ZrGa$_{2}$ (P6/mmm, No. 191) (sheared by +3% between the [0001] and [11$\bar{2}$0] axes) was studied in SOGGA, where its lowest optical phonon at the zone centre (negative if imaginary) equals 42.46 cm⁻¹.

Within vdW-DF-C09, As4S5 (P21) (remark: doubtful) is found to have a hole mass (harmonic mean over directions) of 1.305 m_e.

Within vdW-DF3-opt2, PtPd$_{2}$Cd (P4/mmm, No. 123) (remark: doubtful) is found to have a mean Fermi velocity of 3.579 10⁵ m/s.

ordered Mg$_{0.5}$Hg$_{0.5}$Te (Pmn2$_{1}$, No. 31) was studied in PET-OMat-S (machine-learned potential), where its lowest optical phonon at the zone centre (negative if imaginary) equals 18.82 cm⁻¹, its mean lattice thermal conductivity at 300 K equals 1.251 W/(m K) and its mean lattice thermal conductivity at 300 K with a single isotope of each element equals 1.260 W/(m K).

SiS (Cmc21) was studied in rVV10, where its lowest optical phonon at the zone centre (negative if imaginary) equals 33.09 cm⁻¹.

Within SevenNet-l3i5 (machine-learned potential), Zr$_{2}$N$_{2}$O (I4/mmm, No. 139) is found to have a volume of 18.3 Å³/atom.

MgTaRh$_{2}$ (I4/mmm, No. 139) was studied in r²SCAN, where its resistivity times mean free path, ρλ (in the basal plane) equals 53.29 10⁻¹⁶ Ω m² and its resistivity times mean free path, ρλ (along c) equals 6.080 10⁻¹⁶ Ω m².

Within HSE12, Mg2SeTe (R3m) (-2.4% biaxial strain in the (0001) plane) is found to have a volume of 28.7 Å³/atom.

Within PET-OMat-S (machine-learned potential), ordered C$_{2}$Si$_{0.5}$Ge$_{2.5}$ (Cm, No. 8) is found to have a shear modulus (Hill average) of 65.20 GPa, a Young's modulus (Hill average) of 166.4 GPa, a Poisson's ratio (Hill average) of 0.276, a Vickers hardness (empirical estimate) of 9.845 GPa, a longitudinal speed of sound in a polycrystal of 6.323 km/s and a transverse speed of sound in a polycrystal of 3.517 km/s.

Ti$_{4}$MoCu$_{3}$ (P4/mmm, No. 123) was studied in LDA (remark: doubtful: it includes the strain energy of another functional's geometry), where its energy of formation equals -0.08 eV/atom.

ordered Ba$_{0.25}$Sr$_{0.75}$GaIn (Pm, No. 6) was studied in PET-OMat-S (machine-learned potential), where its shear modulus (Hill average) equals 18.85 GPa, its Young's modulus (Hill average) equals 47.78 GPa, its Poisson's ratio (Hill average) equals 0.267, its longitudinal speed of sound in a polycrystal equals 3.263 km/s, its transverse speed of sound in a polycrystal equals 1.839 km/s and its elastic Debye temperature equals 200.0 K.

Within r²SCAN, Cd$_{3}$STe$_{2}$ (P3m1, No. 156) is found to have an energy of formation of -0.61 eV/atom.

Within r2SCAN+rVV10, YScSe$_{2}$ (P4/mmm, No. 123) is found to have a density of states within about 0.2 eV of the Fermi level of 0.559 states/eV per atom and a mean Fermi velocity of 6.812 10⁵ m/s.

TaPd (P4/mmm, No. 123) was studied in r²SCAN, where its phonon-limited resistivity at 300 K equals 14.2 μΩ cm.

Within GGA-PBEsol, Cd$_{2}$YSnN (P4/mmm, No. 123) is found to have an energy of formation of -0.33 eV/atom.

Within mBEEF, RuGe$_{2}$ (C2/m, No. 12) is found to have a volume of 15.2 Å³/atom.

Within r²SCAN, NaCuHgSnSSe$_{3}$ (P1, No. 1) is found to have an energy of formation of -0.54 eV/atom.

ordered Ba$_{0.5}$Sr$_{0.5}$Sn$_{0.5}$Ge$_{0.5}$ (Amm2, No. 38) was studied in r²SCAN, where its phonon-limited resistivity at 300 K equals 53.8 μΩ cm.

V4TeSe (Imma) was studied in HSEsol (remark: doubtful: it includes the strain energy of another functional's geometry), where its energy of mixing from V2Se and V2Te in the P4/nmm structure equals -0.301 meV/atom.

Pd$_{2}$Au (I4/mmm, No. 139) was studied in LDA+SOC, where its density of states within about 0.2 eV of the Fermi level equals 1.309 states/eV per atom and its mean Fermi velocity equals 2.957 10⁵ m/s.

Within HSE06, CsKRb2Te2 (P-3m1) is found to have a theoretical smallest direct gap of 2.424 eV.

Within PBEsol+D3, Ca$_{2}$AgCuP$_{2}$ (P$\bar{6}$m2, No. 187) is found to have a theoretical band gap of 0.00 eV.

RaAu$_{2}$F$_{6}$ (Immm, No. 71) was studied in GGA-PBEsol, where its energy of formation equals -1.80 eV/atom.

Within HSE06, LaHfBiO6 (P312) is found to have a theoretical smallest direct gap of 3.772 eV.